Computed values

Within the study of a defect (r2SCAN, against HSE06's band edges), interstitial H (H_i) in BeWN2 in P63mc, No. 186 is found to have a defect formation energy E_f (E_F at midgap, most favorable chemical potentials) of 2.85 eV.

Within the study of a defect (r2SCAN, against HSE06's band edges), a Se vacancy defect (v_Se) in Cs2Pd3Se4 in Fmmm, No. 69 is found to have a defect formation energy E_f (E_F at midgap, most favorable chemical potentials) of 1.07 eV.

Within the study of a defect (r2SCAN, against HSE06's band edges), Ga-site Zn (Zn_Ga) in LiAuGa2O4 in P-3m1, No. 164 is found to have a defect formation energy E_f (E_F at midgap, most favorable chemical potentials) of -0.69 eV.

Within the study of a defect (r2SCAN, against HSE06's band edges, with one trapped carrier's self-interaction removed), I-site Te (Te_I) in KSr4P2I3 in R-3m, No. 166 is found to have a defect formation energy E_f (E_F at midgap, most favorable chemical potentials) of 0.17 eV, a peak position of the acceptor luminescence band of 1.62 eV and a classical carrier capture barrier ΔE_b of 2.03 eV.

S-site P (P_S) in BiW2Se2S2BrCl2 in P1, No. 1 was studied in the study of a defect (r2SCAN+rVV10, against HSE06's band edges, with one trapped carrier's self-interaction removed), where its defect formation energy E_f (E_F at midgap, most favorable chemical potentials) equals 0.52 eV.

Within the study of a defect (r2SCAN+rVV10, against HSE06's band edges), C-site B (B_C) in C4S6 in P21/c, No. 14 is found to have a defect formation energy E_f (E_F at midgap, most favorable chemical potentials) of -0.39 eV.

Cd-site In (In_Cd) in LiCu4Cd10Ga5S20 in I-4, No. 82 was studied in the study of a defect (r2SCAN, against HSE06's band edges, with one trapped carrier's self-interaction removed), where its defect formation energy E_f (E_F at midgap, most favorable chemical potentials) equals -0.04 eV.

Within the study of a defect (r2SCAN, against HSE06's band edges), interstitial H (H_i) in CuAlSi2As4 in I-4, No. 82 is found to have a defect formation energy E_f (E_F at midgap, most favorable chemical potentials) of 1.84 eV.

Interstitial H (H_i) in AlSb in P42/mnm, No. 136 was studied in the study of a defect (r2SCAN, against HSE06's band edges), where its defect formation energy E_f (E_F at midgap, most favorable chemical potentials) equals 1.67 eV.

Within the study of a defect (r2SCAN, against HSE06's band edges), interstitial H (H_i) in Y12O12(CN2)4TeSe in P2/m, No. 10 is found to have a defect formation energy E_f (E_F at midgap, most favorable chemical potentials) of 0.63 eV.

Within the study of a defect (r2SCAN+rVV10, against HSE06's band edges), Be-site Li (Li_Be) in antifluorite Be2C is found to have a defect formation energy E_f (E_F at midgap, most favorable chemical potentials) of 0.47 eV.

Within the study of a defect (r2SCAN, against HSE06's band edges), In-site Cd (Cd_In) in TlInO2 in R-3m, No. 166 is found to have a defect formation energy E_f (E_F at midgap, most favorable chemical potentials) of 0.66 eV.

Within the study of a defect (r2SCAN+rVV10, against HSE06's band edges), S vacancy in RbLiBa2Hg2Se2S2F2 in C2/m is found to have a defect formation energy E_f (E_F at midgap, most favorable chemical potentials) of 1.20 eV.

Within the study of a defect (r2SCAN, against HSE06's band edges), Se-site As (As_Se) in La6Zn2O6Te2Se3 in I-4m2, No. 119 is found to have a defect formation energy E_f (E_F at midgap, most favorable chemical potentials) of -0.24 eV.

Within the study of a defect (r2SCAN, against HSE06's band edges), interstitial Na (Na_i) in MgBeAl2Si2N6 in Cm, No. 8 is found to have a defect formation energy E_f (E_F at midgap, most favorable chemical potentials) of 4.53 eV and a sodium interstitial defect formation energy relative to the pure element, with the Fermi level at midgap of 4.53 eV.

Be-site Li (Li_Be) in SrBe2N2 in I4/mcm, No. 140 was studied in the study of a defect (r2SCAN, against HSE06's band edges, with one trapped carrier's self-interaction removed), where its defect formation energy E_f (E_F at midgap, most favorable chemical potentials) equals 1.31 eV.

Interstitial H (H_i) in ordered CuI0.5Br0.5 in I-42d, No. 122 was studied in the study of a defect (r2SCAN+rVV10, against HSE06's band edges), where its defect formation energy E_f (E_F at midgap, most favorable chemical potentials) equals 1.25 eV.

Within the study of a defect (r2SCAN, against HSE06's band edges, with one trapped carrier's self-interaction removed), P on S's site in ZnBe2SeS2 in Cmc21 is found to have a defect formation energy E_f (E_F at midgap, most favorable chemical potentials) of 0.23 eV.

Within the study of a defect (r2SCAN, against HSE06's band edges), interstitial Ag (Ag_i) in ordered HfGe0.5Si0.5O4 in I-4, No. 82 is found to have a defect formation energy E_f (E_F at midgap, most favorable chemical potentials) of 7.14 eV and a silver interstitial defect formation energy relative to the pure element, with the Fermi level at midgap of 7.14 eV.

Within the study of a defect (r2SCAN+rVV10, against HSE06's band edges, with one trapped carrier's self-interaction removed), Al-site Mg (Mg_Al) in Al2TeSe2 in Cc, No. 9 is found to have a defect formation energy E_f (E_F at midgap, most favorable chemical potentials) of -0.12 eV.

Within the study of a defect (r2SCAN+rVV10, against HSE06's band edges, with one trapped carrier's self-interaction removed), O-site N (N_O) in ZrSnO3 in P21/c, No. 14 is found to have a defect formation energy E_f (E_F at midgap, most favorable chemical potentials) of 1.54 eV.

Within the study of a defect (r2SCAN+rVV10, against HSE06's band edges, with one trapped carrier's self-interaction removed), a Na vacancy defect (v_Na) in NaGaO2 in Pnma, No. 62 is found to have a defect formation energy E_f (E_F at midgap, most favorable chemical potentials) of 1.36 eV.

Interstitial H in MgSn5Si4Se12 in P312 was studied in the study of a defect (r2SCAN+rVV10, against HSE06's band edges), where its defect formation energy E_f (E_F at midgap, most favorable chemical potentials) equals 0.96 eV.

Within the study of a defect (r2SCAN, against HSE06's band edges), interstitial F (F_i) in Sc2O3 in R-3c, No. 167 is found to have a defect formation energy E_f (E_F at midgap, most favorable chemical potentials) of 1.57 eV and a fluorine interstitial defect formation energy relative to the pure element, with the Fermi level at midgap of -1.66 eV.